1. Al4Mo3O3N6 [P321]: r²SCAN ρ 5.85 g/cm^3, cohesive energy per atom 5.93 eV per atom
2. TlAuS2 [Pmmm]: r²SCAN ρ 7.51 g/cm^3, formation energy with respect to competing phases 32 meV/atom, cohesive energy per atom 3.08 eV per atom, DOS at E_F 0.09 per eV per atom
3. LiRuGa2 [Fm-3m]: GGA-PBE ρ 7.38 g/cm^3, formation energy with respect to competing phases 1 meV/atom, cohesive energy per atom 3.73 eV per atom, DOS at E_F 0.43 per eV per atom
4. CsFe2F7 [P4/mbm]: r2SCAN+U ρ 4.03 g/cm^3, formation energy with respect to competing phases 3 meV/atom
5. NaLiAg2S2 [P-4m2]: r2SCAN+rVV10 ρ 4.54 g/cm^3, formation energy with respect to competing phases 79 meV/atom, cohesive energy per atom 3.25 eV per atom
6. K4NiO4 [I-42m]: r²SCAN ρ 2.13 g/cm^3, formation energy with respect to competing phases 108 meV/atom, cohesive energy per atom 3.36 eV per atom
7. NbV2B6 [P6/mmm]: GGA-PBE ρ 5.75 g/cm^3, formation energy with respect to competing phases 9 meV/atom, cohesive energy per atom 6.87 eV per atom, DOS at E_F 0.39 per eV per atom
8. Hf2TaFe3Sb3 [Imm2]: GGA-PBE ρ 10.61 g/cm^3, formation energy with respect to competing phases 11 meV/atom, cohesive energy per atom 5.20 eV per atom, DOS at E_F 0.93 per eV per atom
9. BaPdCl4 [I4/mcm]: r2SCAN+rVV10 ρ 3.86 g/cm^3, formation energy with respect to competing phases 48 meV/atom, cohesive energy per atom 3.81 eV per atom
10. Hg3WO6 [P-1]: r2SCAN+rVV10 ρ 9.87 g/cm^3, formation energy with respect to competing phases 56 meV/atom, cohesive energy per atom 3.94 eV per atom
11. Cs2Co2O5 [Cccm]: r²SCAN ρ 4.19 g/cm^3, formation energy with respect to competing phases 91 meV/atom, cohesive energy per atom 4.09 eV per atom
12. Rb2CuInBr6 [I4/m]: r2SCAN+rVV10 ρ 4.64 g/cm^3, formation energy with respect to competing phases 24 meV/atom, cohesive energy per atom 3.02 eV per atom
13. Li6Zn5O8 [Pmm2]: r²SCAN ρ 4.29 g/cm^3, formation energy with respect to competing phases 25 meV/atom, cohesive energy per atom 3.87 eV per atom
14. orthorhombic BaBr2: r²SCAN ρ 4.76 g/cm^3, cohesive energy per atom 4.11 eV per atom; vs lab value: density 4.781 g/cm³ (orthorhombic, 298 K), cohesive energy 3.97 eV per atom
15. Tl2PbTe2 [P-3m1]: r2SCAN+rVV10 ρ 8.12 g/cm^3, cohesive energy per atom 2.93 eV per atom
16. Mn3Se2S4 [P3m1]: r2SCAN+rVV10 ρ 4.34 g/cm^3, formation energy with respect to competing phases 7 meV/atom, cohesive energy per atom 3.88 eV per atom, DOS at E_F 0.16 per eV per atom
17. Dy2CoTcO6 [P21/c]: r²SCAN ρ 8.43 g/cm^3
18. NiPdO2 [R-3m]: r²SCAN ρ 8.02 g/cm^3, formation energy with respect to competing phases 261 meV/atom, cohesive energy per atom 4.24 eV per atom
19. Li4Ca3Si2N6 [C2/m]: r²SCAN ρ 2.87 g/cm^3, formation energy with respect to competing phases -28 meV/atom, cohesive energy per atom 4.53 eV per atom
20. MgGeAs2 [I-42d]: r2SCAN+rVV10 ρ 4.20 g/cm^3, formation energy with respect to competing phases 13 meV/atom, cohesive energy per atom 3.34 eV per atom
21. InI [Cmcm]: r2SCAN+rVV10 ρ 5.58 g/cm^3, formation energy with respect to competing phases -50 meV/atom, cohesive energy per atom 2.57 eV per atom; vs lab value: density 5.32 g/cm³, cohesive energy 2.35 eV per atom
22. Li7Pt [P-6m2]: r²SCAN ρ 3.16 g/cm^3, formation energy with respect to competing phases 57 meV/atom, cohesive energy per atom 2.27 eV per atom, DOS at E_F 0.37 per eV per atom
23. Mn2NiP2 [P-4m2]: r²SCAN ρ 5.64 g/cm^3, cohesive energy per atom 4.18 eV per atom, DOS at E_F 0.34 per eV per atom
24. Ti2Te2S [R-3m]: r2SCAN+rVV10 ρ 5.76 g/cm^3, formation energy with respect to competing phases 36 meV/atom, cohesive energy per atom 4.72 eV per atom, DOS at E_F 0.28 per eV per atom